DFT results

Au2AgGa2 intermetallic (space group P-3m1) was studied in PBEsol (remark: without LO-TO splitting), where its ω_max(Γ) equals 181 1/cm.

Within PBEsol, SrNiCuSi (space group P-6m2) (remark: without LO-TO splitting) is found to have an ω_max(Γ) of 356 1/cm.

Within PET-OMAD-S (machine-learned potential), Sc2AlN3 (scandium aluminum nitride) (space group Pmmm) (remark: without LO-TO splitting) is found to have an ω_max(Γ) of 736 1/cm.

Within PBEsol, ordered CdS0.5Te0.5 (space group R3m) (remark: without LO-TO splitting) is found to have an ω_max(Γ) of 258 1/cm.